HSE06 on r2SCAN geometries gives an O atom (bonded to 3 In; 3.54 Å from the defect) at an O vacancy (charge 0; the missing O was bonded to 3 In and 1 Ga; nearest metals Ga at 1.6 Å, In at 1.9 Å, In at 2.4 Å, In at 2.5 Å and In at 3.7 Å) in amorphous In-Ga oxide (In:Ga = 3:1) (remark: such values missed their lab check; a learned potential made the glass) a ¹⁷O quadrupole coupling constant (C_Q) of 5.98 MHz.
optB88-vdW//r2SCAN+rVV10 gives the reaction HfCl4 → HfCl3* + Cl* at a full inhibitor layer of iodoethane (bound by EtI → C2H4* + I* + ½ H2; 2.7 per nm²), less one molecule per cell, on W(110) (clean surface) (simulation cell cross-section 1.48 nm²) (remark: not checked against measurements; a lower path may exist; from a constrained structure, not a true saddle; the inhibitors move aside, over an unknown barrier; the reference layer relaxed to a lower form; the top may be a constrained point on the way into the layer) an ETS relative to the separated reactants of -0.56 eV and a shift of the transition-state energy by the inhibitor, inhibited less uninhibited surface, each at its best site of 1.89 eV.